1. Ga1 La1 Zn11 (space group No. 12): r²SCAN cell volume per atom 16 Å^3/atom
2. ZrTi2Pt4Sb4 (space group I-42m): r²SCAN average Bader volume of Zr 14.1 Å³, average Bader volume of Ti 10.9 Å³, average Bader volume of Pt 26.0 Å³, average Bader volume of Sb 25.5 Å³
3. Ag1 Cr1 Sr1 Te3 (space group No. 11): r2SCAN+rVV10 elastic constant C11 47.9 GPa, elastic constant C12 27.5 GPa, elastic constant C13 35.7 GPa, elastic constant C22 91.0 GPa, elastic constant C23 31.1 GPa, elastic constant C33 74.6 GPa
4. In6 Mg1 Sn2 (space group No. 164): r²SCAN C_abs/V of a small sphere in water (400–700 nm) 4.2 μm²/μm³, C_abs/V of a small sphere in water (700–1350 nm) 1.1 μm²/μm³
5. Ti2Co2Ni (space group Cmcm): r²SCAN plasma energy 3.29 eV, rms electron group velocity at E_F 3.09 ×10⁵ m/s, λ × ρ_0 15.3 ×10⁻¹⁶ Ω m², ħω_p,min 1.61 eV, ħω_p (max) 3.98 eV, product of resistivity and electron mean free path along the most favourable axis 11.1 ×10⁻¹⁶ Ω m²
6. Cd2 K3 Pb2 Rb1 (space group No. 6): r²SCAN computed direct band gap with SOC 0.53 eV
7. BaAc2H8 (space group Immm): r²SCAN computed direct band gap with SOC 3.13 eV
8. Cs1 Cu3 Er2 Se5 (space group No. 63): r²SCAN (remark: 4f levels left out) slope of E_g versus pressure -43.0 meV/GPa, computed V(dE_g/dV) 2.20 eV, computed change in the smallest direct energy gap per unit volumetric strain 0.24 eV, inverse volume compressibility 51.2 GPa
9. Fe1 Sc3 (space group No. 63): r²SCAN d_NN(Sc–Fe) 2.63 Å
10. Sc2 Se4 Y1 (space group No. 10): r²SCAN C_abs/V of a small sphere in water (400–700 nm) 5.0 μm²/μm³, C_abs/V of a small sphere in water (700–1350 nm) 14 μm²/μm³
11. La3RhPt8 (space group R-3m): r²SCAN color coordinate L* 81, a* 2, CIE b* 3, chroma C* 3
12. Au1 Ba1 Mg1 Sn2 (space group No. 119): r²SCAN C_abs/V of a small sphere in water (400–700 nm) 14 μm²/μm³, C_abs/V of a small sphere in water (700–1350 nm) 7.3 μm²/μm³
13. Ba4Mn3HfO12 (space group R-3m): r2SCAN+U average Bader volume of Ba 21.8 Å³, average Bader volume of Mn 6.6 Å³, average Bader volume of Hf 9.7 Å³, average Bader volume of O 12.5 Å³
14. Ba1 Ge3 Pt1 (space group No. 107): r²SCAN absorptive part of the interband relative permittivity at 0.5 eV 65, absorptive part of the interband relative permittivity at 0.75 eV 26, absorptive part of the interband relative permittivity at 1 eV 34, absorptive part of the interband relative permittivity at 1.25 eV 22, absorptive part of the interband relative permittivity at 1.5 eV 12, absorptive part of the interband relative permittivity at 2 eV 17
15. Ca2 In4 Sn3 (space group No. 12): r²SCAN formation energy per atom -0.3 eV/atom
16. Y3ZnAl3 (space group C2/m): r²SCAN magnetic moment per atom 0.1 μB per atom
17. monoclinic Nb6C5: r²SCAN absorptive part of the interband relative permittivity at 3 eV 14, absorptive part of the interband relative permittivity at 5 eV 11
18. Ag1 Cl3 F1 K2 (space group No. 71): r2SCAN+rVV10 real part of the dielectric constant at a wavelength of 633 nm 1.0, ε″(633 nm) 1.7
19. K4 La3 S8 Tl1 (space group No. 166): r2SCAN+rVV10 shifted to the HSE06 gap computed blueshift of the absorption onset from the bandgap 0.10 eV, lowest photon energy with direct absorption coefficient α_dir ≥ 10 μm⁻¹ 2.47 eV, direct absorption coefficient at 589 nm 6.2 per μm, photovoltaic efficiency limit of a 0.5 μm film from direct optical transitions 29.2 %
20. Ac1 B4 Mo3 O12 (space group No. 155): r2SCAN+U cell volume per atom 12 Å^3/atom
21. Na2SnO3 (space group C2/c): r²SCAN d_NN(Sn–O) 2.10 Å, d_NN(Na–O) 2.28 Å
22. Au1 Hf1 Pt2 (space group No. 59): r²SCAN average Bader volume of Hf 11.8 Å³, average Bader volume of Pt 18.7 Å³, average Bader volume of Au 17.7 Å³
23. Ge4 La2 Mg1 Ni3 (space group No. 115): r²SCAN modulus of rigidity 56.8 GPa, Young's modulus 144 GPa, Poisson ratio 0.27, theoretical density 7.02 g/cc, inverse volume compressibility 102 GPa, universal elastic anisotropy (A_U) 0.29
24. Ba2Pd6InBi (space group C2/m): r²SCAN cell volume per atom 25 Å^3/atom
25. BiMgF5 (space group P21/c): r²SCAN Mg NQCC (absolute value) 5.36 MHz, highest Mg NQR frequency 1.53 MHz
26. NaCoTiSe3 (space group P21/m): r2SCAN shifted to the HSE06 gap 589 nm refractive index along an indicatrix axis inclined at 43° to b 3.19, n (λ = 589 nm, E at 19° to a) 3.00, refractive index (589 nm, 37° from c) 3.44
27. SrIr3 (space group R-3m): r²SCAN color coordinate L* 84, a* 0.00, CIE b* 4, chroma C* 4
28. In1 Mg1 Y1 (space group No. 194): r²SCAN average Bader volume of Y 18.5 Å³, average Bader volume of Mg 10.5 Å³, average Bader volume of In 45.9 Å³
29. Bi2 K1 Na2 Rb3 (space group No. 156): r2SCAN+rVV10 E above hull 3 meV per atom, cohesive energy of the solid 1.86 eV/atom, theoretical density 3.79 g/cc, ΔH_f (incl. SOC) -0.501 eV/atom
30. Cu2 Mg1 Se4 Si1 (space group No. 121): r²SCAN B_0 66 GPa
31. tolovkite (IrSbS) (space group No. 198): r²SCAN S 3p PDOS per atom integrated over occupied states 4.5, mean energy of the filled sulfur 3p states measured from the valence band edge -4.11 eV
32. Ti5WAl4 (space group P4/mmm): r²SCAN tungsten electric field gradient (V_zz) 4.52 ×10²¹ V/m², EFG asymmetry (W) 0.00